Simulation summary

## (0 0 1)-oriented orthorhombic GaSCl surface (Pbca)
r2SCAN results
surface energy γ: 0.03 J m⁻²

## Y2BiSe4 (Imma), (101) surface
r2SCAN results
surface energy γ: 0.28 J m⁻²

## FePt2SbO8 (P2), (111) surface
r²SCAN+U results
remark: may be polar
surface energy γ: 1.57 J m⁻²

## AcMg2In (Fm-3m), (311) surface
PBEsol results
surface energy γ: 0.67 J m⁻²

## Al6WO12 (P-1), (101) surface
r2SCAN results
surface energy γ: 0.79 J m⁻²

## (2 1 1)-oriented cubic Ag3Sn3Ge2P6 surface (I-43m)
r²SCAN+rVV10 results
remark: perhaps lowered by a distortion
surface energy γ: 0.93 J m⁻²

## (3 0 2)-oriented triclinic Cu2ZnGaAlSe5 surface (P1)
r2SCAN results
surface energy γ: 0.49 J m⁻²

## (1 1 2)-oriented orthorhombic MgHf3B8 surface (Pmmm)
r2SCAN results
surface energy γ: 2.72 J m⁻²

## Cs2SnO3 (Cmcm), (111) surface
r2SCAN results
surface energy γ: 0.44 J m⁻²

## NaGaGeSe4 (I-4), (100) surface
r²SCAN+rVV10 results
surface energy γ: 0.53 J m⁻²

## (1 0 2)-oriented monoclinic MoTeSe surface (Pm)
r²SCAN+rVV10 results
remark: may be polar
surface energy γ: 0.80 J m⁻²

## (0 2 1)-oriented orthorhombic ThTe2S surface (Cmcm)
r²SCAN+rVV10 results
surface energy γ: 0.24 J m⁻²

## MgHfNbN3 (Imm2), (010) surface
PBEsol results
surface energy γ: 1.53 J m⁻²

## (0001)-oriented trigonal Cu11Zn3GeS15 surface (P31m)
r2SCAN results
surface energy γ: 0.34 J m⁻²

## (0001)-oriented trigonal ScAsS surface (P3m1)
r2SCAN results
surface energy γ: 0.05 J m⁻²

## (3 1 -1)-oriented monoclinic Mo4C3 surface (C2/m)
LDA results
surface energy γ: 1.56 J m⁻²

## orthorhombic SiC (carborundum) (Pbca), (6 1 0) surface
r2SCAN results
surface energy γ: 2.53 J m⁻²
measured: SiC (hexagonal, P63mc): mean surface energy 3 J/m²

## (1 1 1)-oriented cubic DyGa2Sn14 surface (F-43m)
r2SCAN results
surface energy γ: 0.57 J m⁻²

## (3 1 0)-oriented Ni3P-type Ta3Ge surface
r2SCAN results
surface energy γ: 2.48 J m⁻²

## (1 0 1)-oriented tetragonal La3Ag surface (P4/mmm)
r2SCAN results
surface energy γ: 0.82 J m⁻²

## (01-12)-oriented rhombohedral Ca6La6ScGa6Al6Hf6SbO48 surface (R-3)
r2SCAN results
surface energy γ: 1.45 J m⁻²

## (0001)-oriented rhombohedral NaIn2N2 surface (R-3m)
r²SCAN+rVV10 results
surface energy γ: 0.77 J m⁻²

## (0 0 1)-oriented monoclinic ordered Hf0.5Ti0.5O2 surface (P21)
r2SCAN results
surface energy γ: 1.30 J m⁻²

## (3 1 0)-oriented cubic Hg4Sn23 surface (I-43m)
r²SCAN+rVV10 results
remark: may be polar
surface energy γ: 0.71 J m⁻²